First-principles data

DFT-PBEsol gives the (0001) surface of Fe2O3 (space group R-3c) (8.8 Å film) a density of states N(E) averaged over approximately EF ± 0.2 eV of 0.780 states/eV per atom, a spin polarisation near the Fermi level of -93.55 % and a maximum spin magnetic moment on a single atom of 3.421 Bohr magnetons. PET-MAD-S 1.6 (machine-learned potential) gives PdPt3Ge2Si2 (space group Pm) a bulk modulus B0 of 149 GPa. DFT-PBEsol predicts that the (11-20) MoRuN2 surface (space group P6_3/mmc) (thickness t = 7.1 Å) has a density of states N(E) averaged over approximately EF ± 0.2 eV of 0.579 states/eV per atom. DFT-PBEsol gives the (100) HfPtGe2 surface (space group Pmn2_1) (thickness t = 7.7 Å) (remark: doubtful: it includes the strain energy of another functional's geometry) a γ_surf of 1.65 J m⁻². HSEsol gives a neutral In-on-Mn antisite in LiMn2InTe4 (space group I-42m) (cell size N_atoms = 32) (remark: doubtful: the step to a band edge, which was taken from another method's bands, may not hold here) a calculated occupied-unoccupied gap of 0.042 eV. DFT-PBEsol predicts that Li2AgAuO2 (space group Fmmm) has a volume per atom of 13.1 Å³ per atom. DFT-PBE predicts that the (100) TiVO4 surface (space group I-4m2) (thickness t = 3.8 Å) has a net spin moment of 0.16 μB per atom. PW91 gives the (110) surface of Li2PdIn (space group F-43m) (8.9 Å film) a work function Φ of 3.96 eV.